First-principles data

Q: What does DFT (r2SCAN) give for an O atom (bonded to 2 In, 1 Ga and 1 Zn; 3.40 Å from the defect) at an O vacancy holding one H (charge -1; as H on metal; the missing O was bonded to 2 Ga and 1 Zn; nearest metals Ga at 1.9 Å, Zn at 2.5 Å, Ga at 2.9 Å, Ga at 3.1 Å and In at 3.6 Å) in amorphous InGaZnO4 (remark: such values missed their lab check; a learned potential made the glass; metals trap two of the electrons, and in HSE06 such forms are almost never as stable as charge +1; includes a lasting rearrangement of the glass; the sign means little, as η is near 1)?
A: The quadrupole coupling C_Q of ¹⁷O is -3.03 MHz and the field-gradient asymmetry η is 0.97.